Simulation summary

Task: estimate the PET-MAD-S 1.6 (machine-learned potential) result for YAl3In2N6 [P3m1].
Answer: bulk modulus B 211 GPa

Q: What does PET-OMat-S (machine-learned potential) give for TcReO6 [P4/mmm]?
A: The bulk modulus B is 222 GPa.

Task: estimate the PET-OMat-S (machine-learned potential) result for NiFe11 [P-6m2].
Answer: bulk modulus B 163 GPa

Task: estimate the GGA-PBEsol result for InS (indium monosulfide) [Fm-3m].
Answer: bulk modulus B 68 GPa

Q: What does PET-OMAD-S (machine-learned potential) give for Pb6S3SeTe2 [C2/m]?
A: The bulk modulus B is 47 GPa.

Q: What does SevenNet-l3i5 (machine-learned potential) give for Ag3TaTi2 [P4/mmm]?
A: The bulk modulus B is 136 GPa.

Q: What does PET-OMat-S (machine-learned potential) give for TaGaC2 [P6_3mc]?
A: The bulk modulus B is 152 GPa.

Task: estimate the PBE+D3(BJ) result for TiSSe [C2/m].
Answer: bulk modulus B 43 GPa